First-principles data

Calculations on Ag6 Cr1 O8 Si1 (I4<sub>1</sub>/amd) with r²SCAN yield a mean Bader charge (Ag) of 0.65 e, a mean Bader charge (Cr) of 2.14 e, a mean Bader charge (Si) of 3.29 e and a mean Bader charge (O) of -1.16 e.
Calculations on Cu5 Pd6 Zr1 (Cmmm) with r²SCAN yield a mean Bader charge (Zr) of 1.80 e, a mean Bader charge (Pd) of -0.43 e and a mean Bader charge (Cu) of 0.16 e.
With r²SCAN, we obtain for Ag1 Cu9 (Cmmm) a mean Bader charge (Cu) of 0.02 e and a mean Bader charge (Ag) of -0.19 e.
With r2SCAN+U, we obtain for Cs2 F6 V1 (Cmcm) a mean Bader charge (Cs) of 0.94 e, a mean Bader charge (V) of 2.43 e and a mean Bader charge (F) of -0.72 e.
Calculations on Fe1 S1 Te1 (Pmn2<sub>1</sub>) with r²SCAN yield a mean Bader charge (Fe) of 0.53 e, a mean Bader charge (Te) of 0.14 e and a mean Bader charge (S) of -0.67 e.
With r²SCAN, we obtain for Na5 O5 Pb1 (C2/m) a mean Bader charge (Na) of 0.85 e, a mean Bader charge (Pb) of 2.02 e and a mean Bader charge (O) of -1.26 e.
With r²SCAN, we obtain for C1 N2 O4 Pr2 Si1 (P-1) a mean Bader charge (Pr) of 2.28 e, a mean Bader charge (Si) of 3.30 e, a mean Bader charge (C) of 1.74 e, a mean Bader charge (O) of -1.59 e and a mean Bader charge (N) of -1.63 e.
Calculations on C2 Sb2 Ti3 Zr1 (P3m1) with r²SCAN yield a mean Bader charge (Zr) of 1.57 e, a mean Bader charge (Ti) of 1.52 e, a mean Bader charge (C) of -2.11 e and a mean Bader charge (Sb) of -0.95 e.
With r²SCAN, we obtain for hexagonal trilithium phosphide a mean Bader charge (Li) of 0.86 e and a mean Bader charge (P) of -2.57 e.
Calculations on Cr1 O6 Sb1 Sr2 (I4/m) with r2SCAN+U yield a mean Bader charge (Sr) of 1.63 e, a mean Bader charge (Cr) of 1.92 e, a mean Bader charge (Sb) of 3.09 e and a mean Bader charge (O) of -1.38 e.
With r2SCAN+U, we obtain for Cd1 Cu2 O3 (Pmmn) a mean Bader charge (Cu) of 1.12 e, a mean Bader charge (Cd) of 1.28 e and a mean Bader charge (O) of -1.17 e.
Calculations on KLiMnO2 (C2/m) with r2SCAN+U yield a mean Bader charge (K) of 0.80 e, a mean Bader charge (Li) of 0.88 e, a mean Bader charge (Mn) of 1.32 e and a mean Bader charge (O) of -1.50 e.
Calculations on Ti5Bi (P-62m) with r²SCAN yield a mean Bader charge (Ti) of 0.30 e and a mean Bader charge (Bi) of -1.52 e.
Calculations on Ti5Co6Pd (Cmmm) with r²SCAN yield a mean Bader charge (Ti) of 1.33 e, a mean Bader charge (Co) of -0.97 e and a mean Bader charge (Pd) of -0.88 e.
With r2SCAN+rVV10, we obtain for Li3 Te8 Y3 Zr1 (R-3m) a mean Bader charge (Li) of 0.90 e, a mean Bader charge (Y) of 1.85 e, a mean Bader charge (Zr) of 1.86 e and a mean Bader charge (Te) of -1.27 e.
Calculations on Zr3Cu4Sn4 (Immm) with r²SCAN yield a mean Bader charge (Zr) of 1.39 e, a mean Bader charge (Cu) of -0.38 e and a mean Bader charge (Sn) of -0.67 e.